Simulation summary

the gas-phase reaction cyclo[CH2CH2CH2CH2CHCH] → chd + H2, chd: 1,3-cyclohexadiene
functional: ωB97M-V//PBE0-D3(BJ)
remark: this method missed its lab check on main-group barriers
activation enthalpy at 298 K (one step): 259.9 kJ mol⁻¹

the gas-phase reaction TeI2 + H2O → TeI(OH) + HI
functional: r²SCAN-D4//PBE0-D3(BJ)
remark: not checked against measurements; the barrier from the reactants' complex may be much higher
one-step enthalpic barrier at 298 K, measured from the isolated reactants: 121.7 kJ mol⁻¹